Calculated properties

harmonic transition-state theory on RPBE//rev-vdW-DF2 gives the reaction Hf(N(CH3)2)2Cp(NH)* → Hf(HN(CH3)2)(N(CH3)2)CpN* on Hf/N-terminated HfN(100) (remark: the barrier may be far too high, as the path may not begin at the reactant's lowest pose; further bonds break past the saddle) a log10 of the forward rate constant in s⁻¹ at 200 °C of -5.5, a log10 of the forward rate constant in s⁻¹ at 300 °C of -2.1, a log10 of the forward rate constant in s⁻¹ at 400 °C of 0.3 and a log10 k<sub>b</sub>(300 °C) in s⁻¹, backward reaction of 5.3.